Simulation summary

compound & space group & system & functional & result \\
\hline
monoclinic LaP$_5$ & P2$_1$/m & T/K = 300 & r2SCAN & median speed (heat carriers along the best direction) 1.9 km/s; median lifetime (heat carriers along the best direction) 6.8 ps \\
monoclinic MnPdO$_4$ & C2/m & T/K = 600 & r²SCAN+U+rVV10 & median speed (heat carriers along the worst direction) 1.2 km/s; median lifetime (heat carriers along the worst direction) 18 ps \\